Computed values

| Compound | Symmetry | Theory | Result |
|---|---|---|---|
| CsBrF6 | R-3 | DFT-r2SCAN | net spin moment 0.00 μB/atom |
| half-Heusler NiTiSb | - | DFT-r2SCAN | solar absorptance α_s (flat surface) 57 %; plasmonic quality factor −ε_1/ε_2 at 555 nm 0.00; 555 nm reflectivity 47 %; visible light transmittance of a film 10 nm thick 24 %; difference in %R between polarizations (λ = 555 nm) 1 points; ratio of the second-largest to the largest principal plasma energy 1 |
| Cu2TeI | P4mm, #99 | r2SCAN+rVV10 | heat of formation -0.12 eV per atom |
| Na3LiBe2F8 (sodium lithium beryllium fluoride) | C2/c, #15 | DFT-r2SCAN | ε_s 8.2 |